Simulation summary

PBE run on half-Heusler CoZrAs finished: elastic modulus C44 = 76.47 GPa, Poisson's ratio (Voigt–Reuss–Hill average) = 0.273, polycrystalline P-wave velocity = 5.882 km s⁻¹, polycrystalline transverse sound velocity = 3.287 km s⁻¹, ΘD (elastic) = 427.1 K
PBE+D3(BJ) run on NiClI [R3m, No. 160] finished: elastic modulus C44 = 6.85 GPa, largest local magnetic moment (spin contribution) = 1.316 μB
MACE-MPA-0 (machine-learned potential) run on Co3Pd3GeSi2 [P-6, No. 174] finished: elastic modulus C44 = 91.41 GPa
PET-OMAD-S (machine-learned potential) run on Hg3S2Te [P3m1, No. 156] finished: elastic modulus C44 = 9.38 GPa, Poisson's ratio (Voigt–Reuss–Hill average) = 0.388, polycrystalline P-wave velocity = 2.897 km s⁻¹, polycrystalline transverse sound velocity = 1.240 km s⁻¹, ΘD (elastic) = 137.0 K
SevenNet-l3i5 (machine-learned potential) run on Fe2ZnSr3O6 [P4/mmm, No. 123] finished: elastic modulus C44 = 33.12 GPa
PBEsol run on copper finished: elastic modulus C44 = 96.27 GPa, Poisson's ratio (Voigt–Reuss–Hill average) = 0.339, polycrystalline P-wave velocity = 5.189 km s⁻¹, polycrystalline transverse sound velocity = 2.564 km s⁻¹, ΘD (elastic) = 382.2 K [expt.: C44 75.3 GPa (fcc), Poisson's ratio 0.34 (fcc, 298 K), longitudinal speed of sound 4700 m/s (mean value), transverse speed of sound 2270 m/s (298 K, rolled), Debye temperature 343 K (fcc)]
PET-OMat-S (machine-learned potential) run on VFeCa2O6 [P4/mmm, No. 123] finished: elastic modulus C44 = 60.81 GPa
MACE-MPA-0+D3(BJ) (machine-learned potential) run on Al2GaInO6 [R3, No. 146] finished: elastic modulus C44 = 93.68 GPa, Poisson's ratio (Voigt–Reuss–Hill average) = 0.290, polycrystalline P-wave velocity = 7.786 km s⁻¹, polycrystalline transverse sound velocity = 4.233 km s⁻¹, ΘD (elastic) = 655.5 K
RPBE run on TiGe [F-43m, No. 216] (remark: doubtful: the cell is unstable against strain in DFT) finished: elastic modulus C44 = -4.81 GPa
r²SCAN run on fluorite-type Sn2Pt finished: elastic modulus C44 = 24.77 GPa, Poisson's ratio (Voigt–Reuss–Hill average) = 0.380, polycrystalline P-wave velocity = 3.688 km s⁻¹, polycrystalline transverse sound velocity = 1.623 km s⁻¹, ΘD (elastic) = 192.8 K
PBE+D3(BJ) run on Hf3S4Se2 [P-3m1, No. 164] finished: elastic modulus C44 = 12.41 GPa, Poisson's ratio (Voigt–Reuss–Hill average) = 0.209
PET-OMat-S (machine-learned potential) run on MoHfN2 [P-3m1, No. 164] finished: elastic modulus C44 = 191.5 GPa, Poisson's ratio (Voigt–Reuss–Hill average) = 0.261, polycrystalline P-wave velocity = 6.502 km s⁻¹, polycrystalline transverse sound velocity = 3.696 km s⁻¹, ΘD (elastic) = 549.3 K